Within r2SCAN, the metal atom (of those within 4 Å) whose 1s level changes most at interstitial H (charge +1) in amorphous phase of In-Ga-Zn-O with 2:1:2 cation stoichiometry (remark: such values missed their lab check, which had only other elements; a learned potential made the glass; some sites include a lasting rearrangement of the glass) is found to have a mean magnitude of the ¹¹⁵In quadrupolar coupling constant C_Q over 12 sites where that atom is In of 227 MHz, a lower end of the range of ¹¹⁵In C_Q magnitudes at 12 indium sites of 136 MHz, a ¹¹⁵In C_Q magnitude (max. of 12 In sites) of 378 MHz, a SD (1σ) of abs(C_Q) for ¹¹⁵In over 12 In sites of 78 MHz, a ¹¹⁵In C_Q magnitude (mean of the 6 sites with 5 O neighbors) of 263 MHz and a ¹¹⁵In C_Q magnitude (mean of the 5 sites with 6 O neighbors) of 184 MHz.

Within harmonic transition-state theory on RPBE//rev-vdW-DF2, the reaction acac* → CH3C(CH)O* + CH3CO* on Cu(111) (acac: acetylacetonate) is found to have a 300 °C forward rate constant, log10(k/s⁻¹) of -0.5.

Within DD-PBE0 on HSE06 geometries, a C–C defect pair (C_O–C_O) in ordered Hf0.5Zr0.5O2 (#7) (polar orthorhombic phase, Hf and Zr in alternate (001) planes, charge +1, spin 1/2, on the O site with 2 Hf and 2 Zr at a mean 2.19 Å and the O site with 2 Hf and 2 Zr at a mean 2.19 Å, about C1 symmetry, nucleus: O with 2 Hf at 2.11 to 2.24 Å and 2 Zr at 2.12 to 2.37 Å, 3.5 Å from the atom with the most spin) (remark: this charge is never the stable one) is found to have a ¹⁷O isotropic hyperfine coupling constant of -11.8 MHz, an axial component of the ¹⁷O hyperfine tensor, (A∥ − A_iso)/2 of -3.45 MHz, a nuclear quadrupole coupling constant of ¹⁷O of -1.21 MHz and a Voronoi atomic spin population ρ of 0.027 electrons.

Within DD-RSH-CAM, As incorporated on the Nb sublattice in B-Nb2O5 (#15) (remark: the carriers may be the host's own; a charge may not be stable; a further charge may be stable) is found to have a most positive stable charge state of 2 e.

the aqueous conversion of [Cu(C3H4N2)2(OH)(H2O)2]⁺ (square pyramidal, doublet, ligand bound by 2 ring N, protonated at ring N ×2) to [Cu(C3H4N2)2(OH)(H2O)]⁺ (square planar, doublet, ligand bound by 2 ring N, protonated at ring N ×2) (balanced by liquid water; ligand, in any protonation state: pyrazole) was studied in PBE0-D3(BJ)/SMD//B3LYP-D4 with no outer waters (remark: not checked against measurements), where its standard free energy change ΔG° at 25 °C equals 2.3 kJ/mol.

Within r2SCAN, an O interstitial in MoN (#62) (lowest-energy site, O kicks out N and occupies its site, O coordinated by 6 Mo and 4 N, host N displaced off-lattice, O referenced to H2O with H2 as by-product) (remark: not checked against measurements; the defect's cell may have distorted, which slightly raises its energy; the lowest interstitial has a host atom off its site, which may take a high barrier to reach; in the undisturbed crystal it would dissolve less, bind to vacancies much more strongly and perhaps move faster) is found to have a dissolution energy neglecting zero-point vibrations of 3.33 eV and a solution energy E_sol including zero-point energy of 3.09 eV.

the reaction Al(N(CH3)2)(EtCp)* → Al(EtCp)* + N(CH3)2* on Al-terminated NiAl(100) was studied in optB88-vdW//rev-vdW-DF2 (remark: this method puts whole depositions too far uphill; an adsorbate's ring lies on the surface, and has nearly left its metal), where its ΔrE for separately adsorbed species equals 0.15 eV.

A Zn atom (bonded to 4 O; 3.37 Å from the defect) at an O vacancy (charge 0; the missing O was bonded to 1 Ga and 3 Zn; nearest metals Zn at 1.4 Å, Ga at 1.7 Å, Zn at 1.9 Å, Zn at 2.4 Å and Zn at 3.4 Å) in amorphous Ga-Zn oxide (Ga:Zn = 1:2) was studied in HSE06 on r2SCAN geometries (remark: such values missed their lab check; a learned potential made the glass), where its ⁶⁷Zn NMR quadrupolar coupling parameter C_Q equals -13.8 MHz.

ZnEt2 adsorbed on Ge(111), with one Cl on each top Ge atom (coverage 0.80 per nm², reacted: split into ZnC2H5Cl (with Cl from the surface, unbound) and C2H5 (on Ge), 1 Zn-C bond opened) was studied in HSE06-D3//r2SCAN+rVV10 (remark: not checked against measurements; other products may be lower), where its reactive chemisorption energy, gas-phase reference (negative = exothermic) equals -1.60 eV.

aluminum on the indium site with added fluorine near the interface of a-HfO2 on a-In2O3 (depth in a-In2O3 = 0.3 Å, relative to interface 1) was studied in r2SCAN (remark: one site in one model; its depth differs with its charge; not checked against measurements), where its binding energy Eb referenced to an isolated F atom, positive for a bound state, with the defect charge unchanged at 0 equals 2.30 eV and its Eb(F) at EF = EV of a-In2O3 (vs. free F atom, Eb > 0 means bound) equals 2.30 eV.

Within r2SCAN+rVV10, Ga-doped polar orthorhombic ZrO2 (Pca2₁) with Ga on 12.5% of cation sites and charge-compensating vacancies on 3.12% of O sites (biaxially strained (0%) (111) film, single Zr28Ga4O62 SQS, coherent polarization reversal through the tetragonal structure) (remark: not checked against measurements; the polar phase is strongly distorted; the reversed state isn't stable) is found to have a barrier to reach the tetragonal phase of 4.1 meV per formula unit.

Within HSE06 (relaxed in HSE06), O interstitial in amorphous In-Ga-Zn-O (In:Ga:Zn = 10:1:1) (site hosting a peroxo group at defect charge 0, one O having In and Ga neighbors at 2.12 and 2.15 Å respectively, its partner two In at 2.17 and 2.18 Å) (remark: a learned potential made the glass; not checked against measurements, and a related check on crystals missed; one site in one model; includes a lasting rearrangement of the glass; a lower form of another sort isn't counted) is found to have an effective electron correlation energy (U) of -0.75 eV.